Calculated properties

At the RPA, on RPBE's structures level, the (100) surface of Hf5N2 (C2/c) shows a RPA adsorption energy of CO of -2.11 eV.
At the RPA, on RPBE's structures level, the (0001) surface of Zr2CH (P3m1) shows a RPA adsorption energy of CO of -2.73 eV.
According to RPA, on RPBE's structures, the (10-14) surface of TaZrC2 (R-3m) (sites: 1) has a RPA adsorption energy of CO of -0.50 eV.
According to RPA, on RPBE's structures, the (101) surface of Ir3Ge (I4/mcm) has a RPA adsorption energy of CO of -1.90 eV.
According to the study of adsorption in the RPA (on RPBE's orbitals and r2SCAN's structures), the (010) surface of AlMoB MAB phase (sites: 2) has a RPA adsorption energy of CO of -1.55 eV.
At the RPA, on RPBE's structures level, the (111) surface of InRhLi2 (F-43m) shows a RPA adsorption energy of CO of -1.38 eV.
According to RPA, on RPBE's structures, the (11-20) surface of BeHfSi (P63/mmc) has a RPA adsorption energy of CO of -1.16 eV.